Formula & Symmetry & Case & Theory & Remark & Result \\
\hline
Sn_Ta defect 0.8 Å beneath the Si-terminated (10-12) surface of TaSi2 & - & structural relaxation displaces tin from the site & rev-vdW-DF2 & - & Sn height above the topmost atoms of the clean surface 0.40 Å; Sn displacement from the ideal lattice site 1.36 Å; shortest Sn–Si distance 2.93 Å; shortest Sn–Ta distance 3.14 Å; net Bader charge of Sn 0.34 e; maximum host-atom displacement 1.13 Å \\
wurtzite-type AlN(0001) capacitor with Ti-terminated TiN(111) electrodes at zero bias & - & single-domain film of 12 cation layers, sharp interfaces, rocksalt TiN electrodes strained to the film lattice & r2SCAN+rVV10 & not checked against measurements & bulk-normalized out-of-plane polarization at the film's midplane 100 % \\
silicon dioxide & P3121, No. 152 & α-quartz type, under purely uniaxial tensile stress along [0001] & r²SCAN & not checked against measurements; approximate; only a few wavevectors were tested & σ_true at first loss of stability (by phonon softening) 80.7 GPa; nominal tensile strain at the onset of instability 46.4 % \\
InGaZnO4 in the amorphous phase & - & Zn atom (with a share of the trapped electrons; neighbours O at 1.97, 2.02 and 2.07 Å; nearest metal Zn at 2.38 Å; 2.65 Å from the defect) at interstitial H (charge -1; as a hydroxyl; nearest metals Zn at 2.5 Å, Ga at 2.7 Å, Zn at 2.7 Å, In at 2.8 Å and Zn at 2.8 Å) & HSE06 on r2SCAN geometries & such values missed their lab check; a learned potential made the glass; metals trap two of the electrons, and in HSE06 such forms are almost never as stable as charge +1; includes a lasting rearrangement of the glass; the sign means little, as η is near 1 & ⁶⁷Zn quadrupole coupling C_Q (eQV_zz/h) 17.0 MHz; asymmetry ηQ of the quadrupole coupling tensor 0.99 \\
monoclinic hafnia & P21/c, No. 14 & Al_Hf–N_O center, charge -1, spin 1/2, on the O site with 3 Hf at a mean 2.08 Å, about C1 symmetry, nucleus: Hf with 6 O at 2.03 to 2.28 Å and 1 N at 2.17 Å, 2.17 Å from the atom with the most spin & DD-PBE0 on HSE06 geometries & this charge is never the stable one & Voronoi spin population of the atom 0.002 electrons \\
reaction Ru(Me-amd)2(CO)2* + O* → Ru(Me-amd)2(CO)* + CO2* on Ru(10-11) & - & Me-amd: N,N'-dimethylacetamidinate & RPBE//rev-vdW-DF2 & only an estimate, as no saddle converged & barrier height from the separately adsorbed reactants 1.54 eV \\
bare W(110) & - & (dimethylamino)trimethylsilane adsorbed, 1.13 nm² cell & transition-state theory on optB88-vdW//r2SCAN+rVV10 & not checked against measurements & activation energy of non-dissociative desorption at 250 °C (Arrhenius) 1.09 eV; log10(k_des/s⁻¹) for molecular desorption at 150 °C 6.1; log10(k_des/s⁻¹) for molecular desorption at 250 °C 8.6; log10(k_des/s⁻¹) for molecular desorption at 350 °C 10.2; log10(k_des/s⁻¹) for molecular desorption at 450 °C 11.4 \\
amorphous indium-gallium oxide (1:5 In:Ga) & - & O atom (bonded to 3 Ga at 1.85 to 2.03 Å), sample 1, generated by quenching, no defect introduced & r²SCAN & such values missed their lab check; a learned potential made the glass & electric quadrupole coupling constant C_Q of the O-17 nucleus 3.32 MHz; asymmetry ηQ of the quadrupole coupling tensor 0.42 \\
gas-phase dissociative electron attachment e⁻ + GaH2(OtBu) → GaH2 + OtBu⁻ & - & - & r2SCAN-D4//ωB97X-D3(BJ) & not checked against measurements & thermodynamic threshold energy at 0 K 2.17 eV \\
MoOCl* → MoCl* + O* on Mo(111) & - & - & rev-vdW-DF2 & this method missed its lab check & Ea from the adsorbed reactant 0.78 eV \\
diamond cubic silicon & - & Pd_Si–H_i center, spin-polarized, total moment 1 μB at charge state 0 and 0 μB at charge state -1 & DD-r2SCAN & the spin is unsure & acceptor ionization energy (0/-) 0.80 eV; (0/-) CTL below the CBM 0.35 eV \\
the reaction SiHF3* → SiF3* + H* on Si-terminated hexagonal MoSi2(10-11) & - & - & rev-vdW-DF2 & this method missed its lab check; the saddle is mainly another motion than the bond's breaking & Ea from the adsorbed reactant 0.46 eV; saddle-point energy with respect to the gaseous reactant 0.22 eV \\